Computed values

[r²SCAN+rVV10] TiCl4 adsorbed on bare tetragonal SrTiO3(001) with SrO termination, associative (non-dissociative) adsorption at 0.83 nm⁻² (remark: the real surface's reconstruction is left out; a bond of the surface opens): shortest bond from adsorbate Cl to surface Sr = 2.94 Å, shortest bond from adsorbate Ti to surface O = 1.70 Å, largest change in Ti-Cl bond length on adsorption = 0.182 Å